First-principles data

We ran r²SCAN+rVV10 on H2FeO2 in P-3m1 and found that its total magnetic moment per atom is 0.80 μB per atom.

When a (11-20) slab of FePd in R-3m (8.0 Å film) is calculated with PBE, the total magnetic moment per atom is 1.64 μB per atom.

When a (10-10) slab of Fe2Si in P-3m1 (10.2 Å film) is calculated with PBE, the total magnetic moment per atom is 1.03 μB per atom.

We ran PBEsol on a (110) slab of TiCrN2 in P4/mmm (6.2 Å film) and found that its total magnetic moment per atom is 0.69 μB per atom.

When BiVN2F2 in Cmmm is calculated with LDA, the total magnetic moment per atom is 0.16 μB per atom.

When a sheet of MnTiI6 in R3 (2 layers) is calculated with LDA, the total magnetic moment per atom is 0.62 μB per atom.

We ran LDA on the (110) surface of half-Heusler NiMnSb in F-43m (4.1 Å film) and found that its total magnetic moment per atom is 1.34 μB per atom.

We ran PBE on a (100) slab of MgFeF4 in Cmmm (10.0 Å film) and found that its total magnetic moment per atom is 0.67 μB per atom.

When a (110) slab of Heusler FeCo2Ge (6.0 Å film) is calculated with PBEsol, the total magnetic moment per atom is 1.25 μB per atom.

We ran PBE on a (11-20) slab of MnVN2 in R-3m (5.8 Å film) and found that its total magnetic moment per atom is 0.64 μB per atom.

We ran r²SCAN+rVV10 on CoRhAl2 in P4/mmm and found that its total magnetic moment per atom is 0.09 μB per atom.

We ran PBEsol on a (110) film of TiO2 (about 12 Å thick, with Se for the outermost O) and found that its total magnetic moment per atom is 0.03 μB per atom.

We ran PBE on a (100) slab of CoFe in Cmmm (7.1 Å film) and found that its total magnetic moment per atom is 2.28 μB per atom.

We ran PBEsol on TiBiRu2O6 in R3 and found that its total magnetic moment per atom is 0.10 μB per atom.

We ran r2SCAN on a (11-20) slab of NbCrAlC in P-6m2 (7.4 Å film) and found that its total magnetic moment per atom is 0.47 μB per atom.

We ran PBE on a (100) slab of CaCo2P2 in I4/mmm (5.8 Å film) and found that its total magnetic moment per atom is 0.00 μB per atom.

When MoPO5 in P4/n is calculated with r2SCAN, the total magnetic moment per atom is 0.14 μB per atom.

When a sheet of CdFeBr4 is calculated with LDA, the total magnetic moment per atom is 0.67 μB per atom.

We ran PBEsol on a (010) film of FeNiB (about 8 Å thick ({100} on the underlying tetragonal axes), with Co for the outermost Fe) and found that its total magnetic moment per atom is 0.64 μB per atom.

When a (001) film of In (about 12 Å thick, with Fe for the outermost In) is calculated with PBE, the total magnetic moment per atom is 0.86 μB per atom.

We ran PBEsol on BaCaRuO4 in I4mm and found that its total magnetic moment per atom is 0.09 μB per atom.

When a (11-20) slab of NaCrSe2 in R-3m (7.3 Å film) is calculated with HSEsol, the total magnetic moment per atom is 0.75 μB per atom.

When a (10-10) slab of CoAg in R-3m (4.7 Å film) is calculated with LDA, the total magnetic moment per atom is 0.88 μB per atom.

When CoGe2 in P-3m1 is calculated with PBE (remark: doubtful), the total magnetic moment per atom is 0.10 μB per atom.

We ran r2SCAN on a (11-20) slab of Co2Al in P-3m1 (7.9 Å film) and found that its total magnetic moment per atom is 0.88 μB per atom.

When the (11-20) surface of RhCo in P-6m2 (8.0 Å film) is calculated with PBE, the total magnetic moment per atom is 1.38 μB per atom.

We ran LDA on CuTiCrS4 in Imma and found that its total magnetic moment per atom is 0.39 μB per atom.

We ran PBEsol on a (111) film of Ni (about 14 Å thick, with Ru for the outermost Ni) and found that its total magnetic moment per atom is 0.30 μB per atom.

When the (10-10) surface of hcp Co in P63/mmc (8.5 Å film) is calculated with PBEsol, the total magnetic moment per atom is 1.67 μB per atom.

We ran PBE on a (110) slab of Mn2NiAu in P4/mmm (6.3 Å film) and found that its total magnetic moment per atom is 2.19 μB per atom.

When the (110) surface of B2 MnPd in Pm-3m (4.3 Å film) is calculated with LDA (VWN) (remark: not the ground state), the total magnetic moment per atom is 2.29 μB per atom.

When a (110) slab of rock-salt CrN in Fm-3m (7.2 Å film) is calculated with PBEsol (remark: not the ground state; doubtful: the cells may be in different spin or electronic states, so their differences needn't come from the stated change), the total magnetic moment per atom is 0.38 μB per atom.